Crystal	Symmetry	Case	Theory	Remark	Result
a shorted capacitor of polar (Pca21) ZrO2 (001) between W(110) electrodes	-	8 cation planes thick, bcc W strained to fit the film, abrupt single-domain model, polarization counted from cubic fluorite, with 1 O removed for each outermost cation at its top interface, polarized away from the top interface	PBEsol on r2SCAN+rVV10 geometries	not checked against measurements	n-type Schottky barrier shift at the top interface with respect to the stoichiometric case -0.27 eV
anatase titanium(IV) oxide	I4_1/amd, tetragonal	iron-for-titanium substitution, net spin 4 μB at charge 0 and 5 μB at charge -1	HISS	such values missed their lab check	energy released on relaxing charge state 0 from the equilibrium geometry of charge state -1 to its own 1.16 eV; Huang-Rhys parameter for charge state 0, from the relaxed geometry of charge state -1 22; effective phonon energy ħΩ in charge state 0, along the 0/-1 configuration coordinate 47 meV; energy released on relaxing charge state -1 from the equilibrium geometry of charge state 0 to its own 1.31 eV; Huang-Rhys parameter for charge state -1, from the relaxed geometry of charge state 0 28; effective phonon energy ħΩ in charge state -1, along the 0/-1 configuration coordinate 42 meV
Si-rich a-SiN:H with 13 at.% H (Si52N56H16 model)	-	reaction Si-N + HCl → Si-Cl + H-N of one molecule with one Si-N bond, at one 1.78 Å bond picked for a low transition state, with the attacked Si bonded to 3 N and 1 Si, and the leaving N to 3 Si at angles of 103° and 113° to the bond	PBE0-D3(BJ) on r2SCAN+rVV10 geometries	the same calculation in r2SCAN+rVV10 missed its lab check on reaction energies; the glass is a bond-switching model; the attacked bond doesn't fully break	ΔE_r with respect to the isolated gas molecule and the empty glass host (exothermic if < 0) -0.87 eV
ScF3(100) at its sixfold site	-	reaction Sc* + F* + SiI4(g) → ScI* + SiFI3(g) at a top Sc atom (originally bonded to 6 F), 1.62 nm² cell	RPBE//r2SCAN+rVV10	not checked against measurements	energy change on ligand uptake 0.46 eV
a-ZrO2/a-Al2O3 interface with a nearby oxygen vacancy	-	0.6 Å into the amorphous ZrO2 from interface 1, at a site bonded to 3 Zr	HSE06 hybrid DFT	one site in one model; not converged with the cell's size; a lower structure may be missing; this method missed its lab check	thermodynamic charge-state transition energy (+2/+1) measured from the valence band top of amorphous ZrO2 4.00 eV; CTL (+2/+1) depth below the a-ZrO2 CBM 1.07 eV; thermodynamic charge-state transition energy (+2/+1) measured from the valence band top of amorphous Al2O3 4.04 eV; CTL (+2/+1) depth below the a-Al2O3 CBM 1.39 eV
zinc telluride	F-43m, cubic	zinc vacancy defect adjacent to a phosphorus-for-tellurium substitution, in its lowest form at each charge	HSE06 hybrid DFT	not checked against measurements	Ω_rel for q = -1 with E_F at the valence-band maximum -11.4 Å3; trace of the relaxation volume tensor for q = -1, E_F at the CBM -28.9 Å3; minimum dE_f/dε over defect orientations for biaxial tensile strain in the (001) plane, q = -1, E_F at the VBM -6 meV/%; largest (most positive) strain derivative of the formation energy among defect orientations, (001) biaxial tension, charge state -1, Fermi level at the valence band maximum 107 meV/%; rate of change of the formation energy with uniaxial-stress tensile strain along [110], q = -1, Fermi energy at the valence band edge, lowest value over orientations -12 meV/%; maximum strain derivative of the defect formation energy over orientations, uniaxial tension along [110], charge state -1, Fermi level at the VBM 71 meV/%
gas-phase reaction SiF3(NHMe) → SiHF3 + HN=CH2	-	-	transition-state theory on ωB97M-V//PBE0-D3(BJ)	not checked against measurements	log10(k∞/s⁻¹) at 200 °C -24.8
a-GaZnO (Ga:Zn = 1:5)	-	O atom (neighbours Ga at 1.86 Å (which has 4 O), Zn at 2.02 Å (4 O), Zn at 2.11 Å (4 O), Zn at 2.14 Å (4 O)), defect-free, quenched sample 6, 1 eV broadening, energy scale calibrated to ZnO's measured peak	r2SCAN with a full core hole	such values missed their lab check; a learned potential made the glass	X-ray absorption onset E_onset at the O K edge (0.25 Mb criterion) 532.47 eV; E_centroid (O K-edge XAS, 528–548 eV) 538.34 eV; energy position of peak 1 of 2 in the O K-edge X-ray absorption near-edge structure 534.7 eV; photon energy of O K-edge absorption peak 2 of 2 545.3 eV
transition state of the gas-phase silylation Ir(cod)Cp + SiH4 → Ir(SiH3)(cod) + CpH	-	singlet path, step 2 of 2; cod: 1,5-cyclooctadiene	ωB97X-D3(BJ)	-	hydrogen–carbon distance for the bond that the reaction forms 1.52 Å; Mayer bond order for the hydrogen–carbon bond established in the course of the reaction 0.40
a-GaZnO (Ga:Zn = 5:1)	-	O atom (bonded to 3 Ga; 2.64 Å from the defect) at interstitial H (charge +1; as a hydroxyl; nearest metals Ga at 2.4 Å, Ga at 2.5 Å, Ga at 2.5 Å, Zn at 3.0 Å and Ga at 3.1 Å)	r2SCAN meta-GGA	such values missed their lab check; a learned potential made the glass	¹⁷O quadrupole coupling C_Q (eQV_zz/h) 5.65 MHz; electric field gradient asymmetry parameter 0.56
gaseous GaMe2F	-	name: fluorodimethylgallium	binary-encounter-Bethe (BEB) theory on G0W0 levels//ωB97X-D3(BJ)	not checked against measurements	electron impact energy at maximum σ_ion 84 eV
F at an O vacancy near the interface of HfO2/SiO2 on Si(001) (structural model 2)	-	0.0 Å into the Si from interface 1, the upper (001) face of Si against SiO2	HSE06 hybrid DFT	one site in one model; this method missed its lab check	(+1/-1) charge transition level above the Si VBM 0.82 eV
adsorbate-free (111) surface of CoSi2 with Si/Co/Si as its top three atomic layers	-	O atom (bonded to Ru, and to Si of the surface; one of 4 alike) of intact adsorbed RuO4, coverage 0.91 per nm²	PBEsol ΔSCF on r2SCAN+rVV10 geometries	not checked against measurements; partly dissociated, with a bond stretched by over 18%; may be in another magnetic state; at best metastable, as a reacted form is lower; a bond of the surface opens	BE(O 1s) + Φ(adsorbate-free surface) − BE(O 1s, O bonded to Ru in RuO4 gas) -4.88 eV
gaseous Mo(NtBu)(OH)2	-	name: (tert-butylimido)dihydroxomolybdenum	G0W0@ωB97X-D3(BJ)//ωB97X-D3(BJ)	not checked against measurements; a ground state's spin is unsure	ionization energy of occupied level 1, counted from the highest, degenerate levels grouped 6.8 eV; ionization energy of occupied level 2, counted from the highest, degenerate levels grouped 10.0 eV; ionization energy of occupied level 3, counted from the highest, degenerate levels grouped 11.8 eV; ionization energy of occupied level 4, counted from the highest, degenerate levels grouped 12.0 eV; ionization energy of occupied level 5, counted from the highest, degenerate levels grouped 12.4 eV; ionization energy of occupied level 6, counted from the highest, degenerate levels grouped 12.5 eV
wurtzite aluminium nitride	-	aluminum vacancy defect adjacent to a silicon-for-aluminum substitution, charge +1, spin 3/2, about C1 symmetry, nucleus: Al with 4 N at 1.87 to 1.89 Å, 1.87 Å from the atom with the most spin	PBEsol on HSE06 geometries	the ground state is unsure	spin density integrated over the atom's Voronoi cell 0.003 electrons
joint attack of HF and H3O⁺ in water cleaving the Si-O bond in Si(C2H5)(CH3)2-OSiH3, a cluster representing a silylated oxide or low-k film	-	3 further explicit waters, etchant at 1 mol/L, its parts already together, direct path with no adduct	ωB97M-V/C-PCM//B3LYP-D4	this method missed its lab check	reactant-complex free energy at 25 °C, referenced to the free reactants 34.7 kJ/mol; G(TS) − G(separated reactants) for Si–F bond making, Si–O bond breaking and 3 H transfers at 25 °C 81.2 kJ/mol; ΔG_PC relative to isolated reactants (T = 25 °C) 12.0 kJ/mol
hydroxylated monoclinic HfO2(-111), with 2.3 terminal OH and 2.3 bridging OH per nm²	-	band of the C-C stretch of CH2 bonded to C and Si (mixed with the C-C stretch of CH3 bonded to C; rock of CH3 bonded to C; the lower in wavenumber of 2 such; one mode per cell) at the reacting site after the step O-H* + Si(nPr)Cl3 → O-Si(nPr)Cl2* + HCl, 1.3 nm² cell	GGA-PBEsol	such values missed their lab check in r2SCAN+rVV10; the product may have lower forms	wave number (harmonic) 892 cm-1
Hf0.25Zr0.75O2:Si (Pca2₁, Si on 3.12% of cation sites)	-	stress-free, one quasi-random Zr24Hf7SiO64 cell, uniform polarization reversal with the polar and spacer layers swapping roles	GGA-PBEsol	not checked against measurements	energy offset of the reversed-polarization state from the starting state, without dopant migration 0.6 meV per formula unit; spontaneous polarization P_s (half the switched charge along c) 49.0 μC cm⁻²
the aqueous oxidation of the Ge-Ge bond of Ge(OH)3-GeH3 (a cluster model of germanium) by peracetic acid with HF	-	3 further explicit waters, etchant at 1 mol/L, its parts already together, multistep oxidation	ωB97M-V/SMD//B3LYP-D4	this method missed its lab check	reactant-complex free energy at 25 °C, referenced to the free reactants 16.5 kJ/mol; free energy of the Ge–F bond-forming transition state TS1 relative to the isolated reactants at 25 °C 53.2 kJ/mol; Gibbs free energy of the first intermediate (adduct) relative to the separated reactants at 25 °C 10.1 kJ/mol; Gibbs free energy of TS2 (3 H transfers) relative to the separated reactants at 25 °C 64.0 kJ/mol; ΔG(IM2) relative to isolated reactants (adduct, T = 25 °C) 55.6 kJ/mol; Gibbs energy of the third activated complex (Ge-O bond forming) minus the summed Gibbs energies of the individual reactants at 25 °C 78.7 kJ/mol
HfB2	P6/mmm	dissolved Ta, rich limits set by the pure elements or spontaneous vacancies, ignoring other compounds	RPBE on r2SCAN geometries	not checked against measurements; may not be converged with the cell's size; this route is in doubt	activation energy for interstitial diffusion at equilibrium under Hf-rich conditions, referenced to the most stable site 14.70 eV; activation energy for interstitial diffusion at equilibrium under B-rich conditions, referenced to the most stable site 17.63 eV
cubic SrTiO3 (Pm-3m) with a 6.25% W fraction on the Ti sublattice (1.0×10²¹ cm⁻³)	-	periodic array of neutral dopants, at the undoped r2SCAN lattice, no spin-orbit coupling	r2SCAN meta-GGA	not checked against measurements	electron Fermi energy (E_F − E_c) from the unperturbed host band structure at the same carrier concentration 0.220 eV; rigid-band density of states at the Fermi level of the undoped host at the same electron concentration 1.6e+22 per eV per cm³
amorphous Ga-Zn oxide (Ga:Zn = 2:1)	-	O atom (bonded to 3 Ga; 3.71 Å from the defect) at an O vacancy holding one H (charge +1; as H on metal; the missing O was bonded to 3 Ga; nearest metals Ga at 1.6 Å, Ga at 2.7 Å, Ga at 3.2 Å, Ga at 3.4 Å and Zn at 3.4 Å)	LAK on r2SCAN geometries	such values missed their lab check; a learned potential made the glass	¹⁷O quadrupole coupling C_Q (eQV_zz/h) 5.56 MHz
HfO2/SiO2 on Si0.5Ge0.5(001) pseudomorphically strained to Si	-	O atom (bonded to 2 Si at 1.63 to 1.66 Å with an angle of 142°; 3.4 Å from the defect's centre; 1.0 Å into the amorphous SiO2 from the Si0.5Ge0.5/SiO2 interface at the channel's upper face) at a Si dangling bond (backed by two Si and one Ge) (charge 0; spin moment 1 μB; 0.6 Å into the Si0.5Ge0.5 from the Si0.5Ge0.5/SiO2 interface at the channel's upper face) in a stack	HSE06 hybrid DFT	one small model of the interface; the alloy is an ordered stand-in	IAO atomic charge of oxygen in the electronic ground state -0.90 e
In-Ga-Zn oxide (amorphous, 3:2:1 metal atomic ratio)	-	Zn atom (bonded to 4 O; 3.44 Å from the defect) at interstitial H (charge +1; as a hydroxyl; nearest metals In at 2.4 Å, In at 2.6 Å, Ga at 3.0 Å, In at 3.1 Å and In at 3.3 Å)	LAK on r2SCAN geometries	such values missed their lab check; a learned potential made the glass	⁶⁷Zn quadrupolar coupling constant C_Q -18.3 MHz
one excess W atom in amorphous carbon hydrogenated to 36 at.% H	-	charge +2, mean over cells' lowest sites	r2SCAN meta-GGA	this method missed its lab check; the glass is a bond-switching model; an electronic state is unsure	distance from W to its nearest neighbor 2.08 Å
amorphous In-Ga oxide (In:Ga = 1:1)	-	O atom (bonded to 1 In and 2 Ga at 1.83 to 2.13 Å), defect-free, quenched sample 6	HSE06 on r2SCAN geometries	such values missed their lab check; a learned potential made the glass	¹⁷O quadrupole coupling C_Q (eQV_zz/h) 4.33 MHz
WBr5/CH3-covered tetragonal WSi2(112) (Si-terminated, 4.8 CH3/nm²)	-	1.24 nm² cell	RPBE//rev-vdW-DF2	the same calculation in rev-vdW-DF2 missed its lab check on clean surfaces; the surface itself rearranges; the layer rearranges into a higher form than its reference, and a lower one may exist	adsorption energy E_ads (negative = bound) 2.50 eV; E_ads − E_ads(clean surface), positive if weaker 4.25 eV
Co(CO)3(NO) on the Co/Si-terminated (100) surface of CoSi at an initial CH3 coverage of 5.1 nm⁻²	-	1.17 nm² cell	RPBE//rev-vdW-DF2	the same calculation in rev-vdW-DF2 missed its lab check on clean surfaces; the surface itself rearranges; the layer rearranges into a higher form than its reference, and a lower one may exist; an adsorbed state may be short-lived	adsorption energy E_ads (negative = bound) 0.35 eV
the reaction (CH3)2NNH2* → N(CH3)2* + NH2* on Ru(0001) precovered with 5.9 Cl per nm²	-	1.02 nm² cell	harmonic transition-state theory on RPBE//rev-vdW-DF2	may be too fast, as any rise to the separated fragments isn't counted	log10(k_f/s⁻¹) at 200 °C 1.4; log10(k_f/s⁻¹) at 300 °C 3.3; log10(k_f/s⁻¹) at 400 °C 4.6
bixbyite diindium trioxide	Ia-3, cubic	zinc-for-indium substitution adjacent to a nitrogen-for-oxygen substitution, charge +1, spin 1/2, on the In site with 6 O at a mean 2.19 Å, about C1 symmetry, nucleus: N with 1 O at 1.37 Å and 2 In at 2.27 to 2.29 Å, part of the defect and with the most spin	r2SCAN on HSE06 geometries	in a test radical the isotropic part was over 25% off the all-electron value	¹⁴N Fermi contact hyperfine constant 51.5 MHz; ¹⁴N anisotropic hyperfine constant b (A∥ = a + 2b) 34.7 MHz
H3O⁺-mediated Si–N hydrolysis in the SiN_x cluster model Si(NHSiH3)(NH2)2-NH2 in aqueous acid	-	3 further explicit waters, etchant at 1 mol/L, associative path	PBE0-D3(BJ)/SMD//B3LYP-D4	this method missed its lab check; ωB97M-V's Si-N barriers are far below those from measured etch rates	maximum Gibbs energy rise from the reactants or any on- or off-path minimum to a later transition state at 25 °C 27.1 kJ/mol
HCOO on EtCp-precovered Rh(211) (1.7 EtCp/nm²)	-	1.78 nm² cell	optB88-vdW//rev-vdW-DF2	the same calculation in rev-vdW-DF2 missed its lab check on clean surfaces	formation energy relative to H2O(g), CH4(g) and H2(g) 0.39 eV